* Sr4Bi2Se [I4/mmm]: DFT-PBEsol (remark: doubtful: the gap is so narrow that the bands may be crossed or inverted) calculated smallest direct gap 0.103 eV
* scheelite-type NaO4I, -0.5% biaxial strain in the (001) plane: HSE06@PBE calculated smallest direct gap 3.968 eV
* SnCd4S3Se2 [C2/m]: DFT-HSE06 calculated smallest direct gap 1.772 eV
* CaMn2O5 [Pmmn], +3% uniaxial strain along [001]: DFT-HSE06 calculated smallest direct gap 2.231 eV, largest on-site spin moment 2.830 μB